First-principles data

When perovskite (SrTiO₃)_4 containing 3 substitutional Ba at Sr positions (lowest arrangement found, (111) film at -2% biaxial strain, space group Pm, pseudocubic axes a ≤ b ≤ c) is calculated with DFT-PBEsol (remark: the same calculation in PBEsol on the r2SCAN+rVV10 structure missed its lab check; for one orientation of the dopants), the optical relative permittivity parallel to a is 6.29, the electronic dielectric constant ε∞ along b is 6.26 and the ε∞ along c is 6.26.

We ran DFT-PBEsol on anatase-phase TiO₂ with 2 Ca substituted for Ti and 2 O atoms removed in a cell of 8 formula units (stress-free P-1 cell, most stable atomic arrangement found, axes from the ideal anatase unit cell (a ≤ b)) (remark: the same calculation in PBEsol on the r2SCAN+rVV10 structure missed its lab check; the anatase cell is probably only metastable; the anatase cell is partly reconstructed) and found that its optical relative permittivity parallel to a is 4.42, its electronic dielectric constant ε∞ along b is 4.19 and its ε∞ along c is 4.58.

When perovskite SrTiO₃ with 1 Mg substituting for Ti and 1 O vacancy per 4 formula units (unstressed, most stable arrangement identified, Pm space group, pseudo-cubic notation with a ≤ b ≤ c) is calculated with DFT (LDA) (remark: the same calculation in PBEsol on the r2SCAN+rVV10 structure missed its lab check), the optical relative permittivity parallel to a is 5.14, the electronic dielectric constant ε∞ along b is 5.11 and the ε∞ along c is 5.02.

When a (111)-oriented SrTiO₃/BaZrO₃ perovskite superlattice (3 and 1 cation planes in turn, stress-free, space group R3, pseudocubic axes a ≤ b ≤ c) is calculated with PBEsol on r²SCAN+rVV10 geometries (remark: this method missed its lab check), the optical relative permittivity parallel to a is 5.90, the electronic dielectric constant ε∞ along b is 5.89 and the ε∞ along c is 5.89.

When r-TiO₂ (rutile phase) ((100) film strained 50% of the way to the lattice of IrO2, space group Pnn2, the ideal rutile cell's axes) is calculated with PBEsol on r²SCAN+rVV10 geometries (remark: this method missed its lab check; functionals give different space groups), the optical relative permittivity parallel to a is 7.54, the electronic dielectric constant ε∞ along b is 7.51 and the ε∞ along c is 8.32.

We ran PBEsol on r²SCAN+rVV10 geometries on perovskite-phase KNbO₃ ((001) thin film at a biaxial misfit strain of -1%, Cm symmetry, a ≤ b in pseudocubic notation) (remark: this method missed its lab check; functionals give different space groups) and found that its optical relative permittivity parallel to a is 5.84, its electronic dielectric constant ε∞ along b is 5.84 and its ε∞ along c is 5.04.

We ran DFT (LDA) on perovskite (SrTiO₃)_8 containing 4 substitutional Ca at Sr positions (epitaxial (001) film, in-plane biaxial strain of +3%, single quasirandom supercell in space group Pm, a ≤ b in pseudocubic notation) (remark: the same calculation in PBEsol on the r2SCAN+rVV10 structure missed its lab check; for one orientation of the dopants) and found that its optical relative permittivity parallel to a is 5.30, its electronic dielectric constant ε∞ along b is 5.52 and its ε∞ along c is 5.85.

When MgO in the rock-salt structure with Be occupying 1 of the 16 Mg sites in the cell ((001) thin film at a biaxial misfit strain of -1%, Cm symmetry, a ≤ b in pseudocubic notation) is calculated with DFT-PBEsol (remark: the same calculation in PBEsol on the r2SCAN+rVV10 structure missed its lab check), the optical relative permittivity parallel to a is 3.18, the electronic dielectric constant ε∞ along b is 3.18 and the ε∞ along c is 3.21.

When the 8-formula-unit anatase TiO₂ cell containing 1 La_Ti and 1 Cl_O (lowest in energy of the configurations sampled, Cm structure relaxed to zero stress, undistorted anatase axes a ≤ b) is calculated with DFT-PBEsol (remark: the same calculation in PBEsol on the r2SCAN+rVV10 structure missed its lab check; the anatase cell is partly reconstructed; its symmetry isn't settled), the optical relative permittivity parallel to a is 5.99, the electronic dielectric constant ε∞ along b is 5.40 and the ε∞ along c is 5.50.

When the 16-formula-unit anatase TiO₂ cell containing 1 Sc_Ti and 1 F_O (zero-stress geometry, most favorable configuration found, SG Pmm2, directions from the ideal anatase cell, a ≤ b) is calculated with DFT-PBEsol (remark: the same calculation in PBEsol on the r2SCAN+rVV10 structure missed its lab check), the optical relative permittivity parallel to a is 6.36, the electronic dielectric constant ε∞ along b is 6.61 and the ε∞ along c is 6.01.

When Sr₃Ti₂O₇ in the Ruddlesden-Popper structure (pseudomorphic (001) layer, in-plane strain εxx = εyy = +0.5%, I4/mmm, indexed on the ideal RP cell with b ≥ a) is calculated with DFT-PBEsol (remark: the same calculation in PBEsol on the r2SCAN+rVV10 structure missed its lab check), the optical relative permittivity parallel to a is 5.52, the electronic dielectric constant ε∞ along b is 5.52 and the ε∞ along c is 5.28.

We ran PBEsol on r²SCAN+rVV10 geometries on the 16-formula-unit anatase TiO₂ supercell with 1 Ce substituted for Ti (stress-free, space group C2, the ideal anatase cell's axes a ≤ b) (remark: this method missed its lab check) and found that its optical relative permittivity parallel to a is 6.80, its electronic dielectric constant ε∞ along b is 6.80 and its ε∞ along c is 6.23.

When a perovskite CaTiO₃ supercell of 8 formula units with 1 O replaced by N and another 1 by F (zero-stress geometry in P1, lowest-energy atomic arrangement found, axes chosen so that apc ≤ bpc ≤ cpc) is calculated with PBEsol on r²SCAN+rVV10 geometries (remark: this method missed its lab check), the optical relative permittivity parallel to a is 6.12, the electronic dielectric constant ε∞ along b is 6.14 and the ε∞ along c is 6.04.

When perovskite-phase LaLuO₃ ((001)-oriented film under 0% biaxial strain, Pnma phase, pseudocubic axes with a ≤ b) is calculated with DFT (LDA) (remark: the same calculation in PBEsol on the r2SCAN+rVV10 structure missed its lab check), the optical relative permittivity parallel to a is 4.73, the electronic dielectric constant ε∞ along b is 4.52 and the ε∞ along c is 4.74.

We ran PBEsol on r²SCAN+rVV10 geometries on perovskite-phase SrTiO₃ ((110) film at +1% biaxial strain, space group Cc, pseudocubic axes a ≤ b) (remark: this method missed its lab check; its symmetry isn't settled) and found that its optical relative permittivity parallel to a is 6.20, its electronic dielectric constant ε∞ along b is 6.20 and its ε∞ along c is 5.90.

We ran DFT (LDA) on a (100) superlattice of rutile TiO2 and GeO2 (7 and 1 cation planes in turn, stress-free, space group P2/m, the ideal rutile cell's axes) (remark: the same calculation in PBEsol on the r2SCAN+rVV10 structure missed its lab check) and found that its optical relative permittivity parallel to a is 6.85, its electronic dielectric constant ε∞ along b is 6.92 and its ε∞ along c is 8.35.